Ni$_5$Ir (P$\bar{6}$2m, no. 189) by r²SCAN => Im ε$_{inter}$ at ħω = 3 eV 15, Im ε$_{inter}$ at ħω = 5 eV 5.1
Hf3Zn3N (Fd-3m) by r²SCAN => Im ε$_{inter}$ at ħω = 3 eV 8.5, Im ε$_{inter}$ at ħω = 5 eV 9.8
Ca$_4$Rh$_3$C$_5$ (C2/m, no. 12) by r²SCAN => Im ε$_{inter}$ at ħω = 0.5 eV 18, Im ε$_{inter}$ at ħω = 0.75 eV 22, Im ε$_{inter}$ at ħω = 1 eV 13, Im ε$_{inter}$ at ħω = 1.25 eV 9.0, Im ε$_{inter}$ at ħω = 1.5 eV 10, Im ε$_{inter}$ at ħω = 2 eV 7.0
LaYAuZn (P4mm, no. 99) by r²SCAN => Im ε$_{inter}$ at ħω = 3 eV 7.2, Im ε$_{inter}$ at ħω = 5 eV 5.6
Y$_2$GeSb (Cmcm, no. 63) by r2SCAN+rVV10 => Im ε$_{inter}$ at ħω = 3 eV 14, Im ε$_{inter}$ at ħω = 5 eV 9.1
B2 LaMg (Pm-3m) by r²SCAN => Im ε$_{inter}$ at ħω = 3 eV 9.4, Im ε$_{inter}$ at ħω = 5 eV 4.1
CaCu$_2$Si$_2$ (P4/nmm, no. 129) by r²SCAN => Im ε$_{inter}$ at ħω = 0.5 eV 50, Im ε$_{inter}$ at ħω = 0.75 eV 26, Im ε$_{inter}$ at ħω = 1 eV 19, Im ε$_{inter}$ at ħω = 1.25 eV 15, Im ε$_{inter}$ at ħω = 1.5 eV 13, Im ε$_{inter}$ at ħω = 2 eV 12
Y4AgAu2 (R-3m) by r²SCAN => Im ε$_{inter}$ at ħω = 3 eV 5.3, Im ε$_{inter}$ at ħω = 5 eV 6.3
La8Ir4Au (R-3m) by r²SCAN => Im ε$_{inter}$ at ħω = 3 eV 10, Im ε$_{inter}$ at ħω = 5 eV 7.1
V$_6$CoAs (Pm$\bar{3}$, no. 200) by r²SCAN => Im ε$_{inter}$ at ħω = 3 eV 18, Im ε$_{inter}$ at ħω = 5 eV 12
YCu$_9$Ag$_2$ (R$\bar{3}$m, no. 166) by r²SCAN => Im ε$_{inter}$ at ħω = 3 eV 9.8, Im ε$_{inter}$ at ħω = 5 eV 4.6
LaPt$_5$Ge$_2$ (Immm, no. 71) by r²SCAN => Im ε$_{inter}$ at ħω = 3 eV 13, Im ε$_{inter}$ at ħω = 5 eV 7.7